{"formula": "intermetallic AgYScAl", "sg": "F-43m, no. 216", "xc": "HSE06", "computed band gap E_g [eV]": 0.00}
{"formula": "intermetallic Hf2TiZr6Ag3", "sg": "Cmmm, no. 65", "case": "ε_biax = +3% in the (001) plane", "xc": "HSE06", "computed band gap E_g [eV]": 0.00}